With HSE06, we obtain for an Au-on-Si substitution (AuSi) in 3C-carborundum (3C polytype, charge 0, spin 3/2, about Td symmetry, nucleus: Si with 4 C at 1.89 Å, 5.34 Å from the atom with the most spin, mean of 12 alike) a net spin on the atom (in its Voronoi cell) of 0.000 electrons.
Calculations on a Ga–Si defect pair (GaAl–SiAl) in α-aluminum(III) oxide (R-3c, rhombohedral) (charge 0, spin 1/2, about C3 symmetry, nucleus: Al with 6 O at 1.83 to 2.00 Å, 3.77 Å from the atom with the most spin, mean of 3 alike) with HSE06 (remark: this charge is never the stable one) yield a net spin on the atom (in its Voronoi cell) of 0.002 electrons and a net s spin on the atom (in its PAW sphere) of 0.001 electrons.
With PBEsol on HSE06 geometries, we obtain for a P–Ti defect pair (PSi–TiSi) in beta-trisilicon tetranitride (P63/m, hexagonal) (charge -2, spin 1/2, about C1 symmetry, nucleus: Si with 4 N at 1.67 to 1.75 Å, 3.1 Å from the atom with the most spin) a net spin on the atom (in its Voronoi cell) of 0.004 electrons.
Calculations on a Mg–O defect pair (MgC–OC) in diamond (carbon) (charge +1, spin 3/2, about Cs symmetry, nucleus: C with 3 C at 1.49 to 1.50 Å and 1 Mg at 2.35 Å, with the most spin) with r²SCAN on HSE06 geometries (remark: the ground state is unsure) yield a net spin on the atom (in its Voronoi cell) of 0.648 electrons.
With PBEsol on HSE06 geometries, we obtain for a Li–Ti defect pair (LiAl–TiAl) in 2H-aluminium nitride (charge +1, spin 1, about C1 symmetry, nucleus: Ti with 4 N at 1.84 to 1.94 Å, part of the defect, 5.0 Å from the atom with the most spin) (remark: the ground state is unsure) a net spin on the atom (in its Voronoi cell) of 0.004 electrons.
Calculations on N on O's site next to Y on Zr's site in monoclinic ZrO2 (P21/c) (charge -1, spin 1/2, on the O site with 4 Zr at a mean 2.21 Å, about C1 symmetry, nucleus: Zr with 6 O at 2.07 to 2.25 Å and 1 N at 2.25 Å, 2.25 Å from the atom with the most spin) with PBEsol on HSE06 geometries (remark: this charge is never the stable one) yield a net spin on the atom (in its Voronoi cell) of -0.007 electrons.
With PBEsol on HSE06 geometries, we obtain for a Ti–H defect pair (Ti_Hf–H_i) in hafnium zirconate (Pc, monoclinic) (polar orthorhombic phase, Hf and Zr in alternate (001) planes, charge 0, spin 1/2, about C1 symmetry, nucleus: Zr with 7 O at 2.04 to 2.26 Å, 3.33 Å from the atom with the most spin) a net spin on the atom (in its Voronoi cell) of 0.013 electrons.
Calculations on an Au–Bi defect pair (AuSi–BiSi) in elemental silicon-I (charge -1, spin 1/2, about C1 symmetry, nucleus: Si with 4 Si at 2.32 to 2.36 Å, 6.08 Å from the atom with the most spin) with PBEsol on HSE06 geometries yield a net spin on the atom (in its Voronoi cell) of 0.019 electrons.
Calculations on a Pt-on-Ti substitution (PtTi) in rutile titanium(IV) oxide (charge +2, spin 1, about C1 symmetry, nucleus: Pt with 6 O at 1.91 to 1.97 Å, part of the defect, 1.91 Å from the atom with the most spin) with r²SCAN on HSE06 geometries yield a net spin on the atom (in its Voronoi cell) of 0.515 electrons.
Calculations on W on Ge's site in diamond-cubic Ge (Fd-3m) (at the measured lattice, charge -1, spin 1/2, about D2d symmetry, nucleus: Ge with 1 W at 2.45 Å and 3 Ge at 2.45 to 2.46 Å, 2.45 Å from the atom with the most spin, mean of 4 alike) with r²SCAN on HSE06 geometries yield a net spin on the atom (in its Voronoi cell) of 0.005 electrons.
Calculations on a C–Y defect pair (CO–YHf) in monoclinic hafnium(IV) oxide (P21/c, monoclinic) (charge +2, spin 1/2, on the O site with 3 Hf at a mean 2.08 Å, about C1 symmetry, nucleus: Y with 6 O at 2.14 to 2.29 Å and 1 C at 2.66 Å, part of the defect, 2.66 Å from the atom with the most spin) with PBEsol on HSE06 geometries yield a net spin on the atom (in its Voronoi cell) of 0.002 electrons.
With DD-PBE0 on HSE06 geometries, we obtain for an Al–H defect pair (Al_La–H_i) in A-lanthanum sesquioxide (charge 0, spin 1/2, about C1 symmetry, nucleus: La with 7 O at 2.33 to 2.80 Å and 1 H at 2.69 Å, with the most spin) (remark: this charge is never the stable one; the cell is far too small for this state) a net spin on the atom (in its Voronoi cell) of 0.137 electrons.